We ran r2SCAN on r2SCAN+rVV10 geometries on a surface Ru atom (bonded to H and 9 Ru; 1.2 Å below the adsorbate-free surface's top heavy atom; one of 2 alike) beside intact adsorbed SiMe2(NMe2)2 on Ru(0001), with a quarter layer of O in hcp hollows (2×2) (coverage 0.99 per nm²) and found that its Q_Bader of Ru (ground state) is 0.00 e and its QTAIM charge of Ru in the presence of the core hole, including the hole's charge is -0.28 e.
We ran r2SCAN on r2SCAN+rVV10 geometries on a surface Ru atom (bonded to 6 Al and 4 Ru, and to O and Ru of the adsorbate; 0.1 Å below the adsorbate-free surface's top heavy atom; one of 2 alike) beside reacted RuO4 (split into O2Ru (on Al and Ru) and 2 × O (on Al and Ru)) on bare RuAl(110) (coverage 1.00 per nm²) (remark: other products may be lower) and found that its Q_Bader of Ru (ground state) is -1.37 e, its QTAIM charge of Ru in the presence of the core hole, including the hole's charge is -1.35 e and its difference between the highest and lowest initial-state Ru 3d5/2 shifts of like atoms is 0.18 eV.